First-principles data

According to PET-OMat-S (machine-learned potential), Na1 Pd1 Sb1 (space group No. 194) has a Voigt–Reuss–Hill shear modulus of 23.29 GPa, an E_VRH of 62.35 GPa, a C11 of 118.0 GPa, a C12 of 53.88 GPa, a C13 of 44.58 GPa and a C33 of 75.51 GPa.
According to PET-MAD-S 1.6 (machine-learned potential), Hf3P4 (space group C2/m) has a Voigt–Reuss–Hill shear modulus of 67.59 GPa, an E_VRH of 159.1 GPa, a VRH Poisson's ratio of 0.177, a polycrystalline longitudinal sound velocity of 4.685 km/s, a transverse elastic wave velocity in the polycrystal of 2.937 km/s and a Debye temperature derived from elastic moduli of 355.0 K.
According to SevenNet-0 (machine-learned potential), Ag1 Cu2 Ga1 Te4 (space group No. 121) has a Voigt–Reuss–Hill shear modulus of 7.11 GPa, an E_VRH of 20.30 GPa, a C11 of 55.76 GPa, a C12 of 48.06 GPa, a C13 of 43.35 GPa and a C33 of 45.97 GPa.
At the PET-OMat-S (machine-learned potential) level, As1 Pt1 (space group No. 194) shows a Voigt–Reuss–Hill shear modulus of 16.15 GPa, an E_VRH of 46.65 GPa, a C11 of 166.8 GPa, a C12 of 112.0 GPa, a C13 of 119.9 GPa and a C33 of 256.8 GPa.
At the SevenNet-l3i5 (machine-learned potential) level, Fe1 Mn2 Zn3 (space group No. 123) (remark: not the ground state) shows a Voigt–Reuss–Hill shear modulus of 42.97 GPa, an E_VRH of 113.8 GPa, a C11 of 156.9 GPa, a C12 of 74.63 GPa, a C13 of 92.12 GPa and a C33 of 137.6 GPa.
At the PET-OMAD-S (machine-learned potential) level, Hf2BAs (space group Cmcm) shows a Voigt–Reuss–Hill shear modulus of 82.01 GPa, an E_VRH of 203.8 GPa, a VRH Poisson's ratio of 0.243, a polycrystalline longitudinal sound velocity of 4.547 km/s, a transverse elastic wave velocity in the polycrystal of 2.650 km/s and a Debye temperature derived from elastic moduli of 349.2 K.
According to rVV10, C5H8BrIN2OTe (space group No. 2) has a Voigt–Reuss–Hill shear modulus of 5.75 GPa, an E_VRH of 15.30 GPa and a VRH Poisson's ratio of 0.330.
At the GGA-PBEsol level, MnPt3Ni4 (space group P4/mmm) (remark: not the ground state) shows a Voigt–Reuss–Hill shear modulus of 85.87 GPa, an E_VRH of 227.3 GPa, a C11 of 370.9 GPa, a C12 of 128.9 GPa, a C13 of 181.3 GPa and a C33 of 233.7 GPa.